Computed values

crystal & system & theory & remark & result \\
\hline
clean GaAs(001)-β2(2×4) & reaction PH2C(CH3)3(g) → PHC(CH3)3* + H* (dissociative adsorption) at the two atoms of one dimer (bare As and bare As), the dimer is a top one, 2.55 nm² cell & transition-state theory on ωB97M-V//r²SCAN+rVV10 & r2SCAN+rVV10 missed its lab check on barriers; the adsorbed state is at another site & log₁₀ of the first-order rate constant for reaction from the adsorbed state, in s⁻¹, at 400 °C -2.5; log₁₀ of the first-order rate constant for reaction from the adsorbed state, in s⁻¹, at 550 °C 0.3; log₁₀ of the first-order rate constant for reaction from the adsorbed state, in s⁻¹, at 700 °C 2.2 \\
hydroxylated α-Al$_{2}$O$_{3}$(0001) surface with 15.3 nm⁻² of bridging OH & reaction O-Ta(NMe2)4* + H2O → O-Ta(NMe2)3(OH)* + HNMe2 (co-reactant's ligand exchange; following O-H* + Ta(NMe2)5 → O-Ta(NMe2)4* + HNMe2; the grafted Ta is bonded to one O of the surface), 1.37 nm² surface cell & transition-state theory on HSE06-D3(BJ)//r²SCAN+rVV10 & r2SCAN+rVV10 missed its lab check on barriers; a higher saddle may lie on the way & log10 of the first-order rate constant in s⁻¹ for barrier crossing from the adsorbed state at 300 °C 5.4; log10 of the first-order rate constant in s⁻¹ for barrier crossing from the adsorbed state at 400 °C 6.3 \\
bare monoclinic ZrO2(-111) & etch step *OH + *OH → *O + H2O(g) (H2O forming from OH and a neighbouring OH; once the site has reacted with 2 HCl), 1.33 nm² cell & transition-state theory on RPBE//r²SCAN+rVV10 & not checked against measurements; the initial surface may have a lower form; the products lie above the transition state & lg(k/s⁻¹) for passage over the barrier at 25 °C -10.8; lg(k/s⁻¹) for passage over the barrier at 250 °C -0.5; lg(k/s⁻¹) for passage over the barrier at 600 °C 5.0 \\
clean wurtzite ZnO(10-10) surface & reaction InMe3 → InMe2* + Me* (dissociative adsorption), surface cell area 1.34 nm² & transition-state theory on HSE06-D3(BJ)//r²SCAN+rVV10 & r2SCAN+rVV10 missed its lab check on barriers; a lower path may exist & log₁₀ of the first-order rate constant for reaction from the adsorbed state, in s⁻¹, at 100 °C 2.9; log₁₀ of the first-order rate constant for reaction from the adsorbed state, in s⁻¹, at 200 °C 4.8; log₁₀ of the first-order rate constant for reaction from the adsorbed state, in s⁻¹, at 300 °C 6.1; log₁₀ of the first-order rate constant for reaction from the adsorbed state, in s⁻¹, at 400 °C 7.0 \\
β-Si$_{3}$N$_{4}$(0001) surface with 6.0 NH$_{2}$/nm² and 6.0 NH/nm² & reaction N-AlMe(NH2)* + NH3 → N-Al(NH2)2* + CH4 (co-reactant's ligand exchange; following N-H* + AlMe3 → N-AlMe2* + CH4 and then N-AlMe2* + NH3 → N-AlMe(NH2)* + CH4; the grafted Al is bonded to one N and two NH2 of the surface), 1.50 nm² surface cell & transition-state theory on r²SCAN+rVV10 & this method missed its lab check on barriers & log10 of the first-order rate constant in s⁻¹ for barrier crossing from the adsorbed state at 300 °C -0.8; log10 of the first-order rate constant in s⁻¹ for barrier crossing from the adsorbed state at 400 °C 1.1 \\
(110) face of AlAs, otherwise bare & reaction H* + H* → H2(g) (recombinative desorption) at two top atoms that face each other across a trough (Al-H and As-H), 1.36 nm² surface cell & transition-state theory on RPBE//r²SCAN+rVV10 & r2SCAN+rVV10 missed its lab check on barriers & lg(k/s⁻¹) for passage through the transition state at 400 °C 9.3; lg(k/s⁻¹) for passage through the transition state at 550 °C 10.0; lg(k/s⁻¹) for passage through the transition state at 700 °C 10.4 \\
Si(100)-(2×1), with one OH and one H on each dimer, and every OH on the same side of the row & reaction O-H* + O-SiH(NMe2)2* → (O)2SiH(NMe2)* + HNMe2 (later ligand exchange; following O-H* + SiH(NMe2)3 → O-SiH(NMe2)2* + HNMe2; the grafted Si is bonded to one O of the surface), 1.18 nm² cell & transition-state theory on rev-vdW-DF2//r²SCAN+rVV10 & r2SCAN+rVV10 missed its lab check on barriers; may be largely strain & lg(k/s⁻¹) for passage through the transition state at 100 °C 1.1; lg(k/s⁻¹) for passage through the transition state at 200 °C 3.6; lg(k/s⁻¹) for passage through the transition state at 300 °C 5.3; lg(k/s⁻¹) for passage through the transition state at 400 °C 6.4 \\
SiO$_{2}$(101) (α-cristobalite) with a surface hydroxyl density of 4.9 nm⁻² in the form of single silanols & etch step (*O)3SiF + HF(g) + NH3(g) → (*O)2SiF2 + *OH + NH3(g) (HF breaking the Si-O back bond, with NH3 as the proton's relay), surface unit cell of 1.63 nm² & transition-state theory on rev-vdW-DF2//r²SCAN+rVV10 & r2SCAN+rVV10 missed its lab check on barriers; the products lie above the transition state & log10 of the first-order rate constant in s⁻¹ for reaction of the adsorbed reactant at 25 °C -8.3; log10 of the first-order rate constant in s⁻¹ for reaction of the adsorbed reactant at 250 °C 0.7; log10 of the first-order rate constant in s⁻¹ for reaction of the adsorbed reactant at 600 °C 5.5 \\
hydrogen-covered InN(000-1) & reaction H* + H* → H2(g) (recombinative desorption) at two neighbouring top atoms (N-H and N-H), three out of four top-layer atoms carry H, 1.30 nm² simulation cell & transition-state theory on RPBE//r²SCAN+rVV10 & r2SCAN+rVV10 missed its lab check on barriers; a spin crossing wasn't calculated & log10[k(400 °C)/s⁻¹] -19.2; log10[k(550 °C)/s⁻¹] -13.0; log10[k(700 °C)/s⁻¹] -8.7 \\
TiN(111) terminated by a full NH layer at the next N lattice sites & reaction N-Ti(C5H5)(NMe2)2* + NH3 → N-Ti(C5H5)(NH2)(NMe2)* + HNMe2 (co-reactant's ligand exchange; following N-H* + TiCp(NMe2)3 → N-Ti(C5H5)(NMe2)2* + HNMe2; the grafted Ti is bonded to one N of the surface), surface cell area 0.93 nm² & transition-state theory on r²SCAN+rVV10 & this method missed its lab check on barriers; a higher saddle may lie on the way & log₁₀ of the first-order rate constant for reaction from the adsorbed state, in s⁻¹, at 300 °C 2.2; log₁₀ of the first-order rate constant for reaction from the adsorbed state, in s⁻¹, at 400 °C 3.5 \\
H-terminated Si$_{0.5}$Ge$_{0.5}$(100)-(2×1) with one H per dimer atom & etch step (*Ge)(*Si)(*SiH)GeF + HF(g) + H2O(g) → (*Ge)(*Si)GeF2 + *SiH2 + H2O(g) (HF breaking the Ge-Si dimer bond, with H2O as the proton's relay), bond cleavage at the Ge initially bound to F (1.77 Å), Si (2.40 Å), Si (2.46 Å) and Ge (2.44 Å), the broken bond being 2.46 Å long, 1.22 nm² cell & transition-state theory on rev-vdW-DF2//r²SCAN+rVV10 & r2SCAN+rVV10 missed its lab check on barriers; one random arrangement of the alloy & base-10 logarithm of the first-order rate constant in s⁻¹ for reaction of the adsorbed reactant at 25 °C -10.3; base-10 logarithm of the first-order rate constant in s⁻¹ for reaction of the adsorbed reactant at 250 °C -0.7; base-10 logarithm of the first-order rate constant in s⁻¹ for reaction of the adsorbed reactant at 600 °C 4.3 \\
hydroxylated bixbyite In$_{2}$O$_{3}$(111) surface with a bridging OH density of 3.4 nm⁻² & reaction O-InMe2* → O-In(CH2)* + CH4 (hydrogen transfer between ligands; following O-H* + InMe3 → O-InMe2* + CH4; the grafted In is bonded to one O and one OH of the surface), surface cell area 1.78 nm² & transition-state theory on rev-vdW-DF2//r²SCAN+rVV10 & not checked against measurements; a spin crossing wasn't calculated; charge probably enters the slab's conduction band, so it's sensitive to the k-mesh and method & log10[k(100 °C)/s⁻¹] -8.9; log10[k(200 °C)/s⁻¹] -4.2; log10[k(300 °C)/s⁻¹] -1.1; log10[k(400 °C)/s⁻¹] 1.0 \\
Au(111) with its terrace covered by 0.9 F per nm² & etch step *AuF + *F → AuF2(g) (the Au is an adatom, and takes F from the terrace), surface unit cell of 1.16 nm² & transition-state theory on RPBE//r²SCAN+rVV10 & not checked against measurements; the products lie above the transition state & lg(k/s⁻¹) for passage over the barrier at 25 °C 8.3; lg(k/s⁻¹) for passage over the barrier at 250 °C 10.1; lg(k/s⁻¹) for passage over the barrier at 600 °C 11.1 \\
amorphous InGaZnO4 with 6.9 OH per nm² & reaction O-Zr(C5H5)(NMe2)2* + H2O → O-Zr(C5H5)(NMe2)(OH)* + HNMe2 (co-reactant's ligand exchange; following O-H* + ZrCp(NMe2)3 → O-Zr(C5H5)(NMe2)2* + HNMe2; the grafted Zr is bonded to two O of the surface), 1.16 nm² cell & transition-state theory on RPBE//r²SCAN+rVV10 & r2SCAN+rVV10 missed its lab check on barriers; a higher saddle may lie on the way; a lower path may exist; one patch of a glass that a learned potential made; the products lie above the transition state; the saddle may be that of another motion & log₁₀ of the first-order rate constant for reaction from the adsorbed state, in s⁻¹, at 300 °C 10.0 \\
monoclinic HfO$_{2}$(-111) hydroxylated to 2.3 terminal OH/nm² and 2.3 bridging OH/nm² & reaction O-H* + GaMe3 → O-GaMe2* + CH4 (first ligand exchange), 1.31 nm² surface cell & transition-state theory on rev-vdW-DF2//r²SCAN+rVV10 & r2SCAN+rVV10 missed its lab check on barriers; other bonds change too & log10 of the first-order rate constant in s⁻¹ for barrier crossing from the adsorbed state at 400 °C 9.8 \\
(01-12) face of α-AlF$_{3}$ after addition of one AlF$_{3}$ formula unit & ligand transfer F* + SiI(CH3)3 → I* + SiF(CH3)3, which hands I to the added Al atom (originally bonded to 5 F), surface unit cell of 1.92 nm² & transition-state theory on ωB97M-V//r²SCAN+rVV10 & r2SCAN+rVV10 missed its lab check on barriers; a higher saddle may lie on the way; a lower path may exist; the barrier may be largely the molecule's release from another site; the products lie above the transition state & log10 of the first-order rate constant in s⁻¹ for reaction of the adsorbed reactant at 150 °C -7.5; log10 of the first-order rate constant in s⁻¹ for reaction of the adsorbed reactant at 250 °C -3.6; log10 of the first-order rate constant in s⁻¹ for reaction of the adsorbed reactant at 350 °C -0.9 \\
otherwise hydrogen-terminated 4H-SiC(000-1) surface & reaction F* + H* → HF(g) (recombinative desorption) at two neighbouring top atoms (C-F and C-H), 0.98 nm² surface cell & transition-state theory on rev-vdW-DF2//r²SCAN+rVV10 & r2SCAN+rVV10 missed its lab check on barriers; a spin crossing wasn't calculated & lg(k/s⁻¹) for passage through the transition state at 1100 °C 5.0; lg(k/s⁻¹) for passage through the transition state at 1350 °C 6.6; lg(k/s⁻¹) for passage through the transition state at 1600 °C 7.7 \\
GaAs (110) surface, otherwise clean & reaction H* + H* → H2(g) (recombinative desorption) at two bonded surface atoms (Ga-H and Bi-H), surface cell area 1.35 nm² & transition-state theory on rev-vdW-DF2//r²SCAN+rVV10 & r2SCAN+rVV10 missed its lab check on barriers & log10[k(400 °C)/s⁻¹] 8.5; log10[k(550 °C)/s⁻¹] 9.3; log10[k(700 °C)/s⁻¹] 9.8 \\
diamond(111) surface terminated by one H atom on every top-layer C atom & reaction C-H* + ZnEt2 → C-ZnEt* + C2H6 (ligand exchange on a hydrogen-ended surface), surface cell area 0.88 nm² & transition-state theory on rev-vdW-DF2//r²SCAN+rVV10 & not checked against measurements & log₁₀ of the first-order rate constant for reaction from the adsorbed state, in s⁻¹, at 300 °C -10.3; log₁₀ of the first-order rate constant for reaction from the adsorbed state, in s⁻¹, at 400 °C -6.9 \\
otherwise H-covered Ge(110) & reaction SnH3* + H* → SnH2* + H2(g) (elimination from an adsorbed fragment; the group's H leaves with the other site's H) at two bonded surface atoms (Ge-SnH3 and Ge-H), 1.36 nm² cell & transition-state theory on r²SCAN+rVV10 & not checked against measurements & log10[k(300 °C)/s⁻¹] 0.2; log10[k(400 °C)/s⁻¹] 2.1; log10[k(500 °C)/s⁻¹] 3.5 \\
AlSb (110) surface, otherwise clean & reaction CH3* + H* → CH4(g) (recombinative desorption) at two bonded surface atoms (Al-CH3 and Sb-H), surface cell area 1.61 nm² & transition-state theory on rev-vdW-DF2//r²SCAN+rVV10 & r2SCAN+rVV10 missed its lab check on barriers & log10[k(400 °C)/s⁻¹] 4.4; log10[k(550 °C)/s⁻¹] 5.9; log10[k(700 °C)/s⁻¹] 7.0 \\
RuAl(110) with 6.0 Cl per nm² on its terrace & etch step *RuCl + *Cl → RuCl2(g) (the Ru is an adatom, and takes Cl from the terrace), 1.00 nm² cell & transition-state theory on r²SCAN+rVV10 & not checked against measurements; r2SCAN+rVV10's magnetism here may be an artefact; the products lie above the transition state & lg(k/s⁻¹) for passage over the barrier at 25 °C 1.0; lg(k/s⁻¹) for passage over the barrier at 250 °C 6.0; lg(k/s⁻¹) for passage over the barrier at 600 °C 8.7 \\
otherwise clean InAs(110) & reaction Al(CH3)2* → AlCH3* + CH3* (decomposition of an adsorbed fragment; the group's CH3 moves to a surface In atom that is bonded to its site, and its Al atom bonds to a surface As atom that is two bonds from its site) at two bonded surface atoms (In-CH3 and As-Al(CH3)2), 1.57 nm² cell & transition-state theory on ωB97M-V//r²SCAN+rVV10 & r2SCAN+rVV10 missed its lab check on barriers; the surface rearranged as it relaxed; this method's largest rise lies between other states & log10 k$_{IS}$→TS (k in s⁻¹, IS = start of the path) at 400 °C 6.1; log10 k$_{IS}$→TS (k in s⁻¹, IS = start of the path) at 550 °C 7.3; log10 k$_{IS}$→TS (k in s⁻¹, IS = start of the path) at 700 °C 8.1 \\
unpassivated Co(0001) surface & reaction ZnEt* → Zn* + Et* (further dissociation; following ZnEt2 → ZnEt* + Et*; the grafted Zn is bonded to three Co of the surface), surface cell area 0.84 nm² & transition-state theory on r²SCAN+rVV10 & not checked against measurements & log10[k(100 °C)/s⁻¹] 0.2; log10[k(200 °C)/s⁻¹] 2.8; log10[k(300 °C)/s⁻¹] 4.5; log10[k(400 °C)/s⁻¹] 5.7 \\